TaC [Fm3̄m], V_C–B complex, B next to 6 Ta / r²SCAN / shortest boron-tantalum distance 2.24 Å / B offset from the closest perfect-lattice C position (a vacancy) 0.00 Å